Within MACE-MPA-0+D3(BJ) (machine-learned potential), BaSrZrPbO6 [F-43m] (remark: doubtful: the cell and its end members may not have kept one structure) is found to have an enthalpy of mixing ΔH_mix from the Fm-3m end members Ba2ZrPbO6 and Sr2ZrPbO6 of 3.563 meV per atom.